Simulation summary

Within r2SCAN+rVV10, a tetragonal P4mm PbZr₀.₅Ti₀.₅O₃(001) slab between two TiC(001) contacts held at the same potential (17 cation planes thick, ending in (Zr,Ti)O2, ordered alloy, rock-salt TiC strained to fit the film, abrupt single-domain model, at the interface that the polarization points away from) (remark: not checked against measurements; the electrode is strained by up to 7.7%) is found to have an areal density of contacts from the film's Ti to the electrode's C of 3.1 per nm², a shortest length of contacts from the film's Ti to the electrode's C of 2.52 Å, a mean length of contacts from the film's Ti to the electrode's C of 2.52 Å, an areal density of contacts from the film's Ti to the electrode's Ti of 12.6 per nm², a shortest length of contacts from the film's Ti to the electrode's Ti of 3.10 Å and a mean length of contacts from the film's Ti to the electrode's Ti of 3.10 Å.